First-principles data

DFT (r2SCAN) run on HfZrC (P3m1, #156) finished: electrons per atom (filled shells, Hf 5d) = 2.9, band centre from the Fermi level (filled shells, Hf 5d) = -2.22 eV, electrons per atom (filled shells, Zr 4d) = 2.9, band centre from the Fermi level (filled shells, Zr 4d) = -2.10 eV, electrons per atom (filled shells, C 2p) = 3.3, band centre from the Fermi level (filled shells, C 2p) = -3.31 eV
r2SCAN+U run on LiMoF6 (C2/m, #12) finished: electrons per atom (filled shells, Mo 4d) = 3.1, band centre from the valence band top (filled shells, Mo 4d) = -5.45 eV, electrons per atom (filled shells, F 2p) = 5.5, band centre from the valence band top (filled shells, F 2p) = -4.32 eV
r2SCAN+rVV10 run on C11H11FN2OS (P-1, #2) finished: electrons per atom (filled shells, N 2p) = 3.5, band centre from the valence band top (filled shells, N 2p) = -5.87 eV, electrons per atom (filled shells, S 3p) = 4.4, band centre from the valence band top (filled shells, S 3p) = -1.27 eV, electrons per atom (filled shells, F 2p) = 5.2, band centre from the valence band top (filled shells, F 2p) = -6.16 eV
DFT (r2SCAN) run on La3Pd4Au2 (C2/m, #12) finished: electrons per atom (filled shells, La 5d) = 2.0, band centre from the Fermi level (filled shells, La 5d) = -2.67 eV, electrons per atom (filled shells, La 4f) = 0.2, band centre from the Fermi level (filled shells, La 4f) = -2.36 eV, electrons per atom (filled shells, Pd 4d) = 9.3, band centre from the Fermi level (filled shells, Pd 4d) = -2.86 eV
DFT (r2SCAN) run on Ti2Cr3Si (P63/mmc, #194) finished: electrons per atom (filled shells, Ti 3d) = 2.9, band centre from the Fermi level (filled shells, Ti 3d) = -1.41 eV, electrons per atom (filled shells, Cr 3d) = 5.3, band centre from the Fermi level (filled shells, Cr 3d) = -1.72 eV, electrons per atom (filled shells, Si 3p) = 3.1, band centre from the Fermi level (filled shells, Si 3p) = -3.68 eV
r2SCAN+rVV10 run on CsCaTaS4 (P21/m, #11) finished: electrons per atom (filled shells, Cs 5p) = 6.0, band centre from the valence band top (filled shells, Cs 5p) = -7.27 eV, electrons per atom (filled shells, Ta 5d) = 3.7, electrons per atom (filled shells, S 3p) = 4.8, band centre from the valence band top (filled shells, S 3p) = -1.63 eV
DFT (r2SCAN) run on K3VO2(SO4)2 (P21) finished: electrons per atom (filled shells, O 2p) = 4.9, band centre from the valence band top (filled shells, O 2p) = -2.41 eV
r2SCAN+rVV10 run on SrHBr3 (Pna21, #33) finished: electrons per atom (filled shells, H 1s) = 0.6, band centre from the valence band top (filled shells, H 1s) = -5.21 eV, electrons per atom (filled shells, Br 4p) = 5.6, band centre from the valence band top (filled shells, Br 4p) = -1.41 eV